First-principles data

SiO2(101) (α-cristobalite, 4.9 single silanols/nm²), reaction O-SiH2I* + H2O2 → O-SiHI(OH)* + H2O (oxidant's insertion; following O-H* + SiH2I2 → O-SiH2I* + HI; the grafted Si is bonded to one O of the surface), 1.63 nm² surface cell
functional: HSE06-D3(BJ)//r2SCAN+rVV10
remark: not checked against measurements; a lower path may exist; other bonds change too
activation energy from the adsorbed state: 1.03 eV
saddle-point energy relative to the reactant asymptote: 0.35 eV
reverse activation barrier Ea,r with respect to the adsorbed products: 6.00 eV
overall energy barrier including desorption (largest rise from any state to a subsequent one): 1.40 eV